Computed values

Q: What does r2SCAN meta-GGA give for the (100) surface of CoPd3Cu2 (space group P4/mmm) (ending in half a plane of CoCu2 over 3 Pd)?
A: The local moment on the cobalt atoms nearest the surface is 2.24 μB.